First-principles data

formula	symmetry	theory	DOS within ~0.2 eV of EF [states/eV per atom]	spin polarisation of the electronic states near the Fermi level [%]	maximum spin magnetic moment on a single atom [Bohr magnetons]
K3MoS4	No. 217	LAK	0.459	100	0.866